K2CdGeSe4 [I-42m], (1 0 0) facet, 11.9 Å thin film
functional: r2SCAN+D3(BJ)
E_vac − E_VBM: 5.90 eV

Zn4SSeTe2 [Pmm2], neutral vacant S site (VS), 32 atoms per supercell
functional: HSE06
computed maximum bandgap in the neighbourhood of the Fermi energy: 2.285 eV
computed occupied-unoccupied gap: 2.285 eV

Nb2TeSeS2 [Pm]
functional: SCAN+rVV10
remark: doubtful: it includes the strain energy of another functional's geometry
enthalpy of formation: -0.94 eV atom⁻¹

Ba3As2P [P-62m], neutral interstitial O atom (O_i), 36-atom simulation cell, with respect to the elemental phases
functional: SevenNet-l3i5+D3(BJ) (machine-learned potential)
energy of formation: -2.86 eV

SrPdNiSb2 [P4/nmm], neutral Ni-on-Pd antisite, 30-atom cell
functional: r2SCAN
near-Fermi-level density of states (DOS, window half-width ≈ 0.4 eV): 0.534 states/eV per atom

Mg2BrI3 [Pm], 2D sheet, 2 monolayers
functional: LDA
electron affinity (EA): 3.09 eV

Y5Ga2Sn [Fmmm], neutral Sn-on-Ga antisite (SnGa), 32 atoms per supercell
functional: PBEsol
remark: doubtful: it relaxed to a cell whose proportions differ from the given one's by over 8%
near-Fermi-level density of states (DOS, window half-width ≈ 0.4 eV): 1.070 states/eV per atom

TaRu3Si2 [P4/mmm], neutral C interstitial, 24-atom cell, from the pure elements
functional: MACE-MPA-0 (machine-learned potential)
energy of formation: -0.37 eV

Ag3ZnIn8 [Pm-3m]
functional: LDA
computed band gap E_g: 0.00 eV

CrIr2Rh [I-4m2]
functional: r2SCAN+rVV10
computed band gap E_g: 0.00 eV

BaMgPtGe2 [I-4m2]
functional: r2SCAN
a: 4.437 angstrom
lattice constant c: 11.26 angstrom
mass density: 7.522 g/cm³
mean NN distance: 2.801 angstrom
minimum nearest-neighbour distance: 2.645 angstrom

Y8Sn5Bi [I-4], neutral Y-on-Sn antisite (site 2 of 2), 28-atom cell, from the pure elements
functional: HSE06
remark: doubtful: it includes the strain energy of another functional's geometry
energy of formation: 4.11 eV

Cs4Ca2Cl4IBr3 [Amm2]
functional: HSE06
enthalpy of formation: -2.22 eV atom⁻¹

CaPtAl3 [Fmm2]
functional: r2SCAN+SOC
near-Fermi-level density of states (DOS, window half-width ≈ 0.4 eV): 0.413 states/eV per atom

Hägg carbide (Fe5C2), (0 0 1) facet, 9.7 Å thin film
functional: PBEsol
E_vac − E_F: 4.60 eV

BaN3Cl [P2_1/m]
functional: HSE06
computed maximum bandgap in the neighbourhood of the Fermi energy: 5.413 eV
computed occupied-unoccupied gap: 5.413 eV

Zr2NiAl8 [P4/mmm], Mn on the Ni site (MnNi), 1/4 substitution
functional: r2SCAN
remark: doubtful
substitution energy E_sub: 1.15 eV

Ba4PdAu [C2/c], (001) surface, 6.4 Å film
functional: HSE06
remark: doubtful: it includes the strain energy of another functional's geometry
surface energy σ: 0.30 J m⁻²

MgLu2Ge2 [P4/mbm], (100) surface, 14.1 Å film
functional: PBEsol
near-Fermi-level density of states (DOS, window half-width ≈ 0.2 eV): 0.366 states/eV per atom

Ti3Fe2Pd, (110)-cut slab, slab thickness of about 8 Å, indexed in the ordered cell, Fe atoms nearest the surface replaced with Ru
functional: PBEsol
near-Fermi-level density of states (DOS, window half-width ≈ 0.2 eV): 0.891 states/eV per atom

Sr2CaIn2As4 [C2/m]
functional: M06-2X
computed band gap E_g: 3.04 eV

Sc3C [R-3m]
functional: MACE-MPA-0 (machine-learned potential)
remark: without LO-TO splitting
maximum zone-center phonon frequency (no LO-TO splitting): 408 cm⁻¹

In3Sn [Pm-3m], (1 1 1) facet, 13.6 Å thin film
functional: r2SCAN+SOC
E_vac − E_F: 4.01 eV

RuCo6 [R-3m], Ni on the Ru site (NiRu), Ni doping level: 14.3%
functional: r2SCAN
near-Fermi-level density of states (DOS, window half-width ≈ 0.4 eV): 0.820 states/eV per atom
spin polarisation in the vicinity of the Fermi level: -49.39 %
net μ_spin per cell: 84.13 μB
highest spin moment of any atom: 2.017 μB

MnPdO4 [P2_1/c], neutral vacant O site (VO) (next to 2 Mn and 1 Pd), 36-atom simulation cell, with respect to the elemental phases
functional: r2SCAN+rVV10
remark: doubtful: it includes the strain energy of another functional's geometry
energy of formation: 2.40 eV

Ag7Cu3 [Amm2]
functional: PBEsol
remark: without LO-TO splitting
maximum zone-center phonon frequency (no LO-TO splitting): 208 cm⁻¹

Li5CuO4 [P-1]
functional: SevenNet-0 (machine-learned potential)
bulk modulus K: 60 GPa

Ba2Ag3Se2S2 [I4/mmm]
functional: SevenNet-l3i5 (machine-learned potential)
bulk modulus K: 40 GPa

BaSr4Ca4 [I4/mmm], La on the Sr site (LaSr), 1/12 substitution
functional: r2SCAN-L
near-Fermi-level density of states (DOS, window half-width ≈ 0.4 eV): 1.369 states/eV per atom

FrK2Ag2AuBi2 [C2/m]
functional: r2SCAN
modulus of rigidity (Hill average): 10.50 GPa
Young's modulus E in the Hill approximation: 26.65 GPa
FrK2Au3Bi2–FrK2Ag3Bi2 mixing energy (R-3m endmembers as reference): -6.335 meV atom⁻¹
ν_H: 0.269
polycrystalline P-wave velocity: 2.200 km s⁻¹
transverse wave speed c_T in a polycrystalline solid: 1.236 km s⁻¹

C49 titanium disilicide, (1 1 0) facet, 10.2 Å thin film
functional: r2SCAN
E_vac − E_F: 3.34 eV
measured: TiSi2 (Fddd): work function = 3.95 eV

GaAl3BAs5 [Imm2]
functional: PBEsol
computed direct gap E_g,dir: 0.688 eV